We ran r2SCAN meta-GGA on As_Si substitutional defect at the coincidence-site interface of tetragonal-phase WSi2(110) and Ti-terminated TiN(111) (one solute atom per 0.71 nm², matched at 4:9 surface cells, rotated by 0.2°, TiN strained by 1.2% and 0.4%) (remark: not checked against measurements; an idealized interface, with no sites tried inside the TiN; the conductor would break within itself first) and found that its ΔE_seg (substitutional site in bulk WSi2 → TiN fracture surface, < 0 if bound) is -2.29 eV.